formula, system, theory, remark, ΔE‡ (from the adsorbed state) [eV], transition-state energy referenced to the reactants at infinite separation [eV]
a-HfO2 at 6.7 OH nm⁻² with surface-bound O-MoH(C5H5)2* from the Cp2MoH2 + O-H* step with H2 elimination, "reaction MoH(C5H5)2* + H2 → MoH2(C5H5)* + CpH, 1.19 nm² supercell", ωB97M-V//r²SCAN+rVV10, not checked against measurements; a lower path may exist; one patch of a glass that a learned potential made; the reference surface relaxed to a lower form, 2.21, 2.08